Computed values

Q: What does r²SCAN+rVV10 give for C3H7Br2NO2Pb [P21/c]?
A: The mh* (4° from a) is 0.22 m₀, the mh* (4° from c*) is 1.6 m₀ and the hole eff. mass (b direction) is 8.1 m₀.

Task: estimate the r2SCAN meta-GGA result for CaAg₁₁Al [C2/m].
Answer: perceptual lightness L* 93, a* 0.00, colour coordinate b* 4 and chroma in the CIE L*a*b* colour space 4